Simulation summary

formula; method; shortest bond from adsorbate Al to surface Ti [Å]; shortest bond from adsorbate Al to surface Al [Å]; shortest bond from adsorbate Cl to surface Al [Å]; Al-Cl bond length within the adsorbate [Å]; Al-I bond length within the adsorbate [Å]
AlCl2I adsorbed on Al-terminated Al3Ti(110); rev-vdW-DF2; 2.71; 2.92; 2.38; 2.37; 2.59